Calculated properties

low-cristobalite SiO2(101) (single-silanol coverage: 4.9 nm⁻²), band of the Si-O stretch of OH bonded to Si (mixed with the bend of OH bonded to Si; motion of the slab's own bonds; 7 modes per cell) at the reacting site before the step O-H* + Si(nPr)(OMe)3 → O-Si(OMe)3* + C3H8, 1.6 nm² cell | r²SCAN+rVV10 | mean bond length ⟨r⟩ of the stretching bonds 1.630 Å | longitudinal Cartesian force constant between the bonded atoms 26.3 eV/Å² | contrib. of named motion to band 57 %
β-gallium oxide, fluorine dopant on an oxygen site adjacent to a lithium dopant on a gallium site, charge +1, spin 1, on the Ga site with 4 O at a mean 1.84 Å and the O site with 3 Ga at a mean 1.91 Å, about Cs symmetry, nucleus: Ga with 4 O at 1.83 to 1.86 Å, 3.31 Å from the atom with the most spin, mean of 2 alike | HSE (remark: the isotropic part lacks core polarization) | ⁶⁹Ga isotropic hyperfine coupling -8.81 MHz | b(⁶⁹Ga) (axial hf term, A∥ = a + 2b) 0.27 MHz
reaction Rh(EtCp)(cod)* → Rh(cod)* + (EtCp)* on Rh(111) precovered with 5.7 CO per nm², 1.57 nm² cell, cod: 1,5-cyclooctadiene | r²SCAN+rVV10//rev-vdW-DF2 (remark: the same calculation in rev-vdW-DF2 missed its lab check on clean surfaces' barriers; the saddle is mainly another motion than the bond's breaking; the slab's lower magnetic state isn't used) | E_TS − E_IS, with the adsorbed reactant as initial state 0.27 eV
gaseous Co(O2CH), name: (formato)cobalt | binary-encounter-Bethe (BEB) theory on Hartree-Fock orbitals with an ωB97M-V threshold (remark: not checked against measurements) | Maxwellian electron-impact ionization rate coefficient at T_e = 2 eV 1.6e-16 m³/s | Maxwellian electron-impact ionization rate coefficient at T_e = 3 eV 1.3e-15 m³/s | Maxwellian electron-impact ionization rate coefficient at T_e = 5 eV 8.5e-15 m³/s
H2O on F/Ir(211) at an F precoverage of 12.8 atoms/nm², 1.09 nm² cell | optB88-vdW//rev-vdW-DF2 (remark: the same calculation in rev-vdW-DF2 missed its lab check on clean surfaces; the layer rearranges into a higher form than its reference, and a lower one may exist) | adsorption energy (negative values indicate binding) -1.40 eV | ΔΔE_ads vs. clean surface (positive = weaker binding) -0.69 eV
the reaction Si2H6* → 2 SiH3* on Ru(0001) precovered with 5.9 Cl per nm², 1.02 nm² cell | r²SCAN+rVV10//rev-vdW-DF2 (remark: not checked against measurements; an adsorbate has partly split; it may split as it lands) | reaction energy at infinite separation of the adsorbed species -0.98 eV
interstitial Sc atom in a-SiC:H with 42% H, charge +1, mean over cells' lowest sites | r²SCAN (remark: this method missed its lab check; the glass is a bond-switching model) | d_min(Sc–X), X = any neighbouring atom 1.91 Å
reaction Ti(N(CH3)2)2Cl2(g) + (CH3)3CNH2(g) → TiN(s) + 1/2 CH3CH(CH3)CH3(g) + 1/2 CH3C(CH2)CH3(g) + HN(CH3)2(g) + CH3NCH2(g) + 2 HCl(g) | RPBE//rev-vdW-DF2 (remark: this method missed its lab check, putting depositions too far uphill) | electronic energy of reaction 1.94 eV | reaction free energy at 200 °C with each gas at 1 bar -0.34 eV | reaction free energy at 300 °C with each gas at 1 bar -0.73 eV | reaction free energy at 400 °C with each gas at 1 bar -1.13 eV
F on O's site in amorphous InGaZnO4 of low density (4.75 g/cm³), at an O site originally bonded to Ga at 1.82 Å, In at 2.15 Å, In at 2.16 Å | HISS (remark: a learned potential made the glass; not checked against measurements; one site in one model) | Fermi level, counted upwards from the conduction band minimum, at which the ion takes two electrons and parts into a neutral O vacancy and a distant ion (charge +1) -0.14 eV
HfF4 (-111) surface, reaction Hf(OCH3)* + 3 F* → Hf vacancy + HfF3(OCH3)(g) at a top Hf atom (originally bonded to 6 F), 1.78 nm² cell | RPBE//r²SCAN+rVV10 (remark: not checked against measurements) | E_des of the etch product 1.32 eV
4H-silicon carbide, magnesium dopant on a silicon site adjacent to a phosphorus dopant on a carbon site, 4H polytype, charge +2, spin 3/2, on the quasi-cubic site of C and the quasi-cubic site of Si, about C3v symmetry, nucleus: Mg with 4 C at 2.09 to 2.36 Å and 1 P at 2.39 Å, part of the defect, 2.09 Å from the atom with the most spin | HSE (remark: the isotropic part lacks core polarization) | principal value of A(²⁵Mg) with the lowest magnitude -2.40 MHz | intermediate-magnitude principal value of the ²⁵Mg hyperfine tensor -6.00 MHz | largest-magnitude principal value of the ²⁵Mg hyperfine tensor -6.00 MHz
RuF5 adsorbed on Ru/Si-terminated CsCl-type RuSi(110) precovered with 3.1 N(CH3)2 per nm², 0.97 nm² cell | RPBE//rev-vdW-DF2 (remark: the same calculation in rev-vdW-DF2 missed its lab check on clean surfaces; an adsorbed state may be short-lived) | adsorption energy (negative values indicate binding) -2.60 eV
ordered AlSb0.75As0.25 [P-43m, No. 215], carbon dopant on an arsenic site, an ordered alloy | r²SCAN+rVV10 with HSE06 band edges (remark: spin-orbit coupling matters here, and is left out; may be too deep; only probably shallow; this method missed its lab check) | acceptor ionization energy (0/-1) 0.09 eV | E_c − ε(0/-1) 1.34 eV
reaction CH* → C* + H* on Si-terminated tetragonal WSi2(112) precovered with 4.8 Cl per nm², 1.24 nm² cell | harmonic transition-state theory on optB88-vdW//rev-vdW-DF2 (remark: the same calculation in rev-vdW-DF2 missed its lab check on clean surfaces' barriers; the surface itself rearranges) | 200 °C forward rate constant, log10(k/s⁻¹) -5.2 | 300 °C forward rate constant, log10(k/s⁻¹) -1.9 | 400 °C forward rate constant, log10(k/s⁻¹) 0.4 | log10 of the reverse reaction rate per site in s⁻¹ at unit coverages and 300 °C 7.9
excess Si atom in non-crystalline Ru72B28, relaxed from the largest voids, mean over sites | r²SCAN (remark: a learned potential made the glass) | Bader charge of Si at the saddle point of the lowest-barrier hop 1.29 e | Bader volume of Si at the transition state of the easiest hop 8.3 Å3 | local magnetic moment of Si at the transition state of the lowest-barrier jump 0 μ_B | distance from Si to its nearest atom at the easiest hop's saddle 2.18 Å
amorphous gallium-zinc oxide (1:1 Ga:Zn), O atom (bonded to 2 Ga and 2 Zn; 2.65 Å from the defect) at interstitial H (charge +1; as a hydroxyl; nearest metals Ga at 2.4 Å, Zn at 2.6 Å, Zn at 2.6 Å, Ga at 2.6 Å and Zn at 2.7 Å) | HSE06 on r²SCAN geometries (remark: such values missed their lab check; a learned potential made the glass; the sign means little, as η is near 1) | ¹⁷O quadrupolar coupling constant C_Q -3.35 MHz